Computed values

| Compound | Symmetry | Case | Method | Remark | Result | experimental value |
|---|---|---|---|---|---|---|
| periclase (MgO) | - | - | PW91 | - | formation energy -2.83 eV/atom | formation enthalpy -601.7 kJ/mol, or -3.118 eV/atom (NaCl type, 298 K) |
| Al$_4$Ti (110) surface | C2/m, #12 | 9.0 Å film | DFT-PBEsol | doubtful: it includes the strain energy of another functional's geometry | surface formation energy 1.47 J/m^2 | - |
| AuCdSb (110) surface | F$\bar{4}$3m, #216 | 4.7 Å film | PET-OMat-S (machine-learned potential) | - | surface formation energy 0.33 J/m^2 | - |
| ordered MgS$_{0.25}$Se$_{0.75}$ | Pm, #6 | As$_\text{S}$, 1 in 4 | DFT-PBEsol | - | substitution energy E$_{sub}$ 3.32 eV | - |